Computed values

We ran r2SCAN+rVV10 on geikielite (MgTiO₃) and found that its volumetric mass density is 3.94 g cm⁻³, its formation energy with respect to competing phases is -28 meV/atom and its cohesive energy of the solid is 6.35 eV per atom. In the lab, MgTiO3 (R-3) shows a density of 3.85 g/cm³.

When Ba₈Sr₇Bi₈ZnIn₈O₄₈ (P1) is calculated with B3LYP, the volumetric mass density is 7.08 g cm⁻³.